half-Heusler ZrPdSn ((111) in-plane biaxial strain of +1.5%, no out-of-plane cell relaxation) was studied in HSE06, where its calculated lowest direct band-gap energy E<sub>dir</sub> equals 1.356 eV.

Experimentally, ZnS (P63mc) has a band gap of 3.91 eV (2H, 2 K, gap at Gamma). Within LDA, wurtzite ZnS in P63mc is found to have a calculated lowest direct band-gap energy E<sub>dir</sub> of 1.813 eV.

trigonal ordered In<sub>0.75</sub>Ga<sub>0.25</sub>Se<sub>0.75</sub>S<sub>0.25</sub> in #156 was studied in GW (G0W0@PBEsol), where its calculated lowest direct band-gap energy E<sub>dir</sub> equals 0.963 eV.

tetragonal ordered Al<sub>0.5</sub>Ga<sub>0.5</sub>As in #115 was studied in PBEsol, where its calculated lowest direct band-gap energy E<sub>dir</sub> equals 1.064 eV.